TiN(100) (clean surface), O atom (bonded to 2 O) of intact adsorbed O3, coverage 0.86 per nm² | r²SCAN ΔSCF on r²SCAN+rVV10 geometries (remark: its lab check passed, but had no case like this; at best metastable, as a reacted form is lower) | O 1s BE (vs. E_F, one-point calibration to experiment): 532.89 eV
melt-quenched amorphous InGaZnO4 (quench rate 270 K/ps), Zn atom (bonded to 4 O at 1.92 to 2.19 Å), defect-free, quenched sample 3 | HSE06 on r²SCAN geometries (remark: such values missed their lab check; a learned potential made the glass) | ⁶⁷Zn NMR quadrupolar coupling parameter C_Q: 29.1 MHz
corundum (Al2O3), Pd on the Al site (Pd_Al), net spin 1 μB at charge -2 and 0 μB at charge -3 | HISS (remark: such values missed their lab check) | E_rel (q = -2, from the q = -3 geometry): 1.58 eV | Huang–Rhys factor S for relaxation in charge state -2 from the geometry of charge state -3: 62 | effective phonon energy ħΩ in charge state -2, along the -2/-3 configuration coordinate: 20 meV | E_rel (q = -3, from the q = -2 geometry): 1.79 eV | Huang–Rhys factor S for relaxation in charge state -3 from the geometry of charge state -2: 77 | effective phonon energy ħΩ in charge state -3, along the -2/-3 configuration coordinate: 19 meV
the Ru adatom on hcp Ru(10-11), ideal cut, lowest-energy termination | RPBE (remark: not checked against measurements) | formation energy referenced to the bulk: 0.71 eV
β-Si3N4 (space group P63/m), Mg–H defect pair (Mg_Si–H_i), charge 0, Cs symmetry, local vibrational mode: the 2nd highest of 3 found about its light atoms, a bend or wag of H across its bond to N | HSE06 at r²SCAN's lattice (remark: may lie within the host's longitudinal optical band) | mode frequency (harmonic): 1162 cm-1
cuprite Cu2O, O vacancy (V_O), charge 0, atom: O with 4 Cu at 1.85 to 1.94 Å, 3.4 Å from the defect | HSE06 ΔSCF on r²SCAN geometries (remark: such values missed their lab check) | O 1s core-electron binding energy shift (ΔCEBE) relative to the pristine lattice: -0.32 eV
amorphous oxide with a metal composition of In:Ga:Zn = 1:1:2, Zn atom (bonded to 3 O and 1 H; to 4 O without the defect; 1.77 Å from the defect) at an O vacancy holding one H (charge +1; as H on metal; the missing O was bonded to 1 Ga and 2 Zn; nearest metals Ga at 1.8 Å, Zn at 2.0 Å, Zn at 2.5 Å, Zn at 3.5 Å and Zn at 3.7 Å) | r2SCAN meta-GGA (remark: not checked against measurements; a learned potential made the glass; without the cell's charged background, about 0.2 eV higher per unit of positive charge; with the core hole its sign may differ) | Zn 1s BE shift (initial state only) vs. mean Zn BE of the defect-free film: 0.57 eV | ΔE_B(Zn 1s, initial state) with respect to the same site in the defect-free cell: 0.97 eV
bilayer of GaSe-type In2SSe (Se-In-In-S from the bottom) on InSe in AbbA CaaC stacking, sites lettered from the bottom, anions in capitals, strained to a common lattice | rev-vdW-DF2 (remark: not checked against measurements) | calculated VBM–CBM gap: 1.0 eV
HfO2:Ta,N (Pbcn, Ta cation fraction 3.12%, N anion fraction 1.56%), stress-free, one quasi-random Hf31TaO63N cell | HSE06 on r²SCAN+rVV10 geometries (remark: not checked against measurements) | calculated VBM–CBM gap (counting any defect levels): 5.3 eV
a-SiO2 slab with 4.1 surface OH per nm², reaction O-H* + Ru(tmm)(CO)3 → O-Ru(CO)3(tmm·H)* (Ru(tmm)(CO)3 = tricarbonyl(trimethylenemethane)ruthenium) at a full inhibitor layer of (3-aminopropyl)triethoxysilane (bound by APTES + H* → SiC7H18NO2* + C2H6O; 1.4 per nm²), less one molecule per cell,, 1.45 nm² cell | r²SCAN+rVV10 (remark: not checked against measurements; from a constrained structure, not a true saddle; one patch of a glass that a learned potential made; the slab has a lower form) | transition-state energy relative to the separated reactants: 0.61 eV | activation barrier from the adsorbed state: 1.39 eV | TS energy on the inhibited surface relative to that on the uninhibited surface, each at its best site: 0.44 eV
ZrSiO4 (space group I41/amd), N on the O site (N_O), charge 0, spin 1/2, about Cs symmetry, nucleus: O with 1 Si at 1.62 Å and 2 Zr at 2.13 to 2.27 Å, 2.81 Å from the atom with the most spin, mean of 2 alike | r²SCAN on HSE06 geometries | N↑ − N↓ in the atom's Voronoi cell: 0.016 electrons
rutile SnO2 (space group P42/mnm), Mn in an interstitial position (Mn_i), in the lowest form on its migration path | GGA-PBEsol (remark: the supercell may bias an open shell's anisotropy; not checked against measurements) | lowest eigenvalue of the elastic dipole tensor in charge state +3, with the Fermi level at the VBM (positive for lattice expansion): 7.8 eV | elastic dipole tensor, middle principal component, q = +3, E_F at VBM, positive if the defect expands the lattice: 9.1 eV | P_1 in the +3 charge state for E_F = E_v (elastic dipole principal values ordered P_1 ≥ P_2 ≥ P_3, positive for dilatation of the crystal): 16.2 eV
Mg on Si's site in a stack of amorphous SiO2 between Mo(110) electrodes with 1.8 more O per nm², 3.2 Å from the electrode's outer plane at interface 1, in the amorphous SiO2, at a site bonded to 4 O, 8.9×10¹³ per cm² | r2SCAN meta-GGA (remark: one site in one model; includes another atom's leaving its site; includes a wider rearrangement of the stack; not checked against measurements) | formation energy at the electrode's Fermi level (against hcp Mg and Si): -2.25 eV
the gas-phase ion-pair formation e⁻ + SeCl(SH) → Se(SH)⁺ + Cl⁻ + e⁻ | ωB97M-V//ωB97X-D3(BJ) (remark: not checked against measurements; a ground state's spin is unsure) | thermochemical threshold at 0 K: 7.89 eV
amorphous In-Ga-Zn oxide (In:Ga:Zn = 4:1:1), H atom (neighbours Zn at 1.90 Å (which has 4 O), In at 2.07 Å (5 O), In at 2.11 Å (5 O); nearest O at 2.57 and 2.65 Å) at an O vacancy holding two H (charge +2; as one H on metal and a hydroxyl; the missing O was bonded to 3 In and 1 Zn; nearest metals Zn at 1.9 Å, In at 2.1 Å, In at 2.2 Å, In at 2.4 Å and In at 3.6 Å) | LAK on r²SCAN geometries (remark: such values missed their lab check, which had only other elements; a learned potential made the glass) | C_Q (e²qQ/h) of ²H: -0.018 MHz | electric-field-gradient (EFG) asymmetry η: 0.73
elementary step Sc(C2H5)I2* → Sc(C2H4)I2* + H* at the Al/Sc-terminated (111) surface of Al3Sc | harmonic transition-state theory on RPBE//rev-vdW-DF2 (remark: the barrier may be too low, as DFT didn't follow the whole path) | log10 of the rate constant of the forward reaction in s⁻¹ at 200 °C: 5.8 | log10 of the rate constant of the forward reaction in s⁻¹ at 300 °C: 7.0 | log10 of the rate constant of the forward reaction in s⁻¹ at 400 °C: 8.0 | log10 k_b (s⁻¹ per site, unit coverages) at 300 °C: 9.3
gaseous Pd(OAc), name: (acetato)palladium | ωB97M-V without VV10//ωB97X-D3(BJ) | dipole moment: 1.91 D
near-interface oxygen vacancy in a-ZrO2/a-Al2O3, 3.1 Å into the amorphous ZrO2 from interface 2, at a site bonded to 2 Zr | r2SCAN meta-GGA (remark: one site in one model; the glass itself may hold the carrier; not converged with the cell's size; the same calculation in HSE06 missed its lab check) | ε(+1/0) − E_VBM, a-ZrO2: 3.73 eV
interstitial O2 in amorphous InGaZnO_x (In:Ga:Zn = 2:1:3), at a site beside a void where it rests at charge 0 as a triplet O2 molecule, with O bonded to Zn at 2.15 Å, and O bonded to no metal, Fermi level at the conduction band minimum, against O2 gas | DD-PBE0 (remark: a learned potential made the glass; not checked against measurements, and a related check on crystals missed; without dispersion; one site in one model) | energy of formation for charge state 0: 1.49 eV | energy of formation for charge state -1: 0.44 eV | energy of formation for charge state -2: 0.13 eV
electron-impact cracking of CoOCl2 gas to CoCl2⁺ + O + 2e⁻ | CCSD(T)//ωB97X-D3(BJ) (remark: not checked against measurements; some of this molecule's thresholds have a large triples correction) | thermochemical threshold at 0 K: 12.62 eV
TaP (space group I41md), isolated [110] nanowire with a diameter of 0.65 nm, made, 10 atoms per repeat, as Ta5P5, 300 K, current along the wire | PBEsol + non-self-consistent spin-orbit coupling on rescaled r²SCAN geometries (remark: not checked against measurements; partly reconstructed from the ideal cut) | ballistic quantum conductance at ΔE_F = -0.2 eV: 3.90 G₀ | ballistic quantum conductance at ΔE_F = -0.1 eV: 3.93 G₀ | ballistic quantum conductance at ΔE_F = +0.1 eV: 2.77 G₀ | ballistic quantum conductance at ΔE_F = +0.2 eV: 2.12 G₀
gas-phase reaction TeMe2 + H2O → TeMe(OH) + CH4 | ωB97M(2)//PBE0-D3(BJ) (remark: not checked against measurements; the barrier from the reactants' complex may be much higher) | ΔH‡ (298 K), one step, relative to separated reactants: 258.8 kJ/mol
otherwise H-terminated Si(001)-2×1, band of the Si-Cl stretch of Cl bonded to Si (mixed with the motion of the slab's own bonds; one mode per cell) at the reacting site after the step BCl3(g) → BCl2* + Cl* (at the two atoms of one dimer (bare Si and bare Si)), 2.4 nm² cell | GGA-PBEsol (remark: not checked against measurements; the product may have lower forms; rough, from few k-points) | in-plane IR intensity per cell (x + y): 17 km/mol
bare monoclinic ZrO2(-111), B atom (in B2H6; bonded to 3 H, and to O of the surface) of reacted B2H6 (rearranged), coverage 0.75 per nm² | r²SCAN ΔSCF on r²SCAN+rVV10 geometries (remark: not checked against measurements; other products may be lower) | BE(B 1s) − BE(B 1s, B bonded to 4 H and B in B2H6 gas): -1.36 eV | initial-state contribution to the B 1s core-level shift relative to B bonded to 4 H and B in gas-phase B2H6: 0.49 eV | final-state contribution to the B 1s core-level shift relative to B bonded to 4 H and B in gas-phase B2H6: -1.85 eV